DFT results

In2Ba3O6 [I4/mmm, No. 139], (101) face, 12.4 Å film | DFT-PBEsol | CBM depth below vacuum: 3.47 eV
CuPt-ordered GaAlAs2 [R3m], (11-20) surface, 8.0 Å film | revPBE | CBM depth below vacuum: 4.00 eV
SnGe2 [P3m1, No. 156], (11-20) face, 6.4 Å film, hydrogen-capped | DFT-PBEsol | CBM depth below vacuum: 3.62 eV
ordered CuGa0.5Al0.5O2 [P-3m1, No. 164], (11-20) face, 4.4 Å film | DFT-PBE | CBM depth below vacuum: 3.89 eV
AlInSc2YN5 [Imm2, No. 44], (010) face, 9.2 Å film | DFT-r2SCAN | CBM depth below vacuum: 2.57 eV
MgZnO2 [P4/mmm], (110) surface, 8.5 Å film | DFT-PBEsol | CBM depth below vacuum: 3.29 eV
baddeleyite-type TiO2, (001) face, 10.0 Å film | DFT-HSE06 | CBM depth below vacuum: 4.41 eV; vs measured: TiO2 (phase not stated): electron affinity 4.1 eV (from conduction band minimum versus vacuum)
Ga3TeSe2 [Cm, No. 8], free-standing 2D crystal, 2 layers | PBE0@PBE | CBM depth below vacuum: 3.36 eV